Simulation summary

USb2O6 in C2/m, No. 12, 2D sheet, 1 layer / DFT-LDA / electron affinity 4.4 eV
Ir2Zn2B in P4/mbm, No. 127, point defect Va_{Zn}⁰, 40-atom cell / r2SCAN+SOC / density of states within about 0.4 eV of the Fermi level 0.332 states/eV per atom
ScZr3Pd12 in P4/mmm, No. 123, point defect In_{Pd} (site 4 of 5), 1 in 24 / PET-OMat-S (machine-learned potential) / substitution energy 1.2 eV
(1 1 0)-oriented MgRuNiAl surface in F-43m, No. 216, 16.8 Å film / optB88-vdW / work function 4.2 eV
IrPd3In4 in P4/mmm, No. 123, point defect Va_{In}⁰ (next to 6 In and 8 Pd), 32-atom cell / r2SCAN meta-GGA / density of states within about 0.4 eV of the Fermi level 0.348 states/eV per atom
MnAlSi in Pnma, No. 62, point defect Ga_{Al}, 1 in 8 / r2SCAN meta-GGA / computed widest gap near the Fermi level 0.784 eV / computed gap between filled and empty levels 0.784 eV
LaPd2GaGe in P4/nmm, No. 129, point defect C_{i}⁰, 30-atom cell, from the pure elements / r2SCAN+rVV10 / formation energy 2.4 eV
Ti3InAl2 in P4/mmm / r2SCAN+D3(BJ)-ATM / density of states within about 0.2 eV of the Fermi level 0.746 states/eV per atom
(0 1 0)-oriented CuGaSTe surface in Cc, No. 9, 8.0 Å film / HSE06 hybrid DFT / computed band gap 2.4 eV
(1 1 0)-oriented Pd4AuSn surface in C2/m, No. 12, 14.2 Å film / r2SCAN+D3(BJ)+SOC / surface energy 2.0 J/m2
Sr6SeTe5 in C2/m, No. 12, point defect Va_{Te}⁰ (site 1 of 3), 36-atom cell / HSE06 hybrid DFT / computed widest gap near the Fermi level 1.685 eV / net spin moment of the cell 0.000 μB / largest spin moment on one atom 0.000 μB
TaSn2S3Se3 in Cm, No. 8 / r2SCAN+D3(BJ) / lattice constant a 13.68 Å / lattice constant b 3.618 Å / lattice constant c 8.977 Å / density 5.781 g/cm³ / mean distance to the nearest neighbour 2.560 Å / β of the conventional cell 103.7 °